First-principles data

Crystal & Space group & System & Method & Result & measured \\
\hline
MgCdO2 & #115 & - & PBE+D3(BJ) & frequency of the highest optical mode at Γ in the computed cell 515.2 cm^-1; ΔE_mix vs. F-43m CdO and F-43m MgO 6.731 meV/atom & - \\
TiVSi2(010) slab & #65 & d_slab = 6.3 Å & DFT-PBEsol & average nearest-neighbor distance 2.511 Å; distance between the top and bottom atomic planes of the slab 4.256 Å; shortest interatomic distance 2.486 Å & - \\
WMo & P21/m & (001) surface, 5.1 Å film & EAM (force field) & surface energy 3.10 J/m^2 & - \\
InAlBAs3 & #156 & - & MACE-MPA-0 (machine-learned potential) & lowest optical-branch frequency at the BZ center (negative for an imaginary mode) 46.86 cm^-1 & - \\
pyrite-type platinum dibismuthide & #205 & - & PBEsol+SOC & average DOS within approximately ±0.4 eV of the Fermi level 0.378 states/eV per atom & - \\
wurtzite cadmium(II) telluride & - & - & DFT-PBEsol & lattice parameter a 4.585 Å; unit-cell edge length c 7.520 Å; theoretical density 5.821 g/cc; average nearest-neighbor distance 2.811 Å; average distance from Te to its 4 nearest neighbors 2.812 Å & a = 4.57, c = 7.47 Å (hexagonal), density 5.9 g/cm³ (wurtzite, 300 K) \\
Ta2WMo2(010) slab & #69 & d_slab = 9.1 Å & PET-OMat-S (machine-learned potential) & surface energy 2.67 J/m^2 & - \\
HfTaNb4N6 & #6 & - & DFT-r2SCAN & lattice parameter a 2.994 Å; b lattice parameter 5.563 Å; unit-cell edge length c 7.917 Å & - \\
Sc2GaAlN4 & #8 & - & SevenNet-l3i5 (machine-learned potential) & volume 10.5 Å³ per atom & - \\
CaZrPt6B & P4mm & neutral Ca vacancy, 36-atom cell, from the pure elements & PET-MAD-S 1.6 (machine-learned potential) & E_form 4.00 eV & - \\
InLiO(110) slab & #123 & d_slab = 4.1 Å & DFT (LDA) & average DOS within approximately ±0.2 eV of the Fermi level 0.190 states/eV per atom & - \\
BeO & P42/mnm & (001) surface, 9.4 Å film & DFT-PBEsol & average nearest-neighbor distance 1.585 Å; distance between the top and bottom atomic planes of the slab 8.037 Å; shortest interatomic distance 1.557 Å & - \\